Simulation summary

Q: What does DFT (PBEsol) give for the V_O^{×} defect in 2H delafossite AlAgO2?
A: The vacancy-induced change in total magnetic moment is 0.00 μB.

Q: What does hybrid DFT (HSE06) give for orthorhombic TiY2O5?
A: The volume per atom is 13.3 Å³ per atom.

Task: estimate the DFT (r2SCAN) result for IrInBi12Y2O24 (#148).
Answer: ρ 8.42 g cm⁻³, E_hull (compound itself excluded from the hull) 124 meV atom⁻¹ and atomisation energy per atom 4.33 eV per atom

Q: What does DFT (r2SCAN) give for AlPtYO5(201) surface (#55)?
A: The E_surf is 1.53 J m-2.